We ran HSE06 on an O dangling bond (backed by one Si) near the interface of SiO2 on Si(001) (model 2) (3.8 Å into the amorphous SiO2 from interface 2, Fermi level at the VBM of Si, against H2 molecules) (remark: one site in one model; its depth differs with its charge; not checked against measurements) and found that its formation energy of the defect in charge state -1 relative to the same site passivated by hydrogen is 2.77 eV.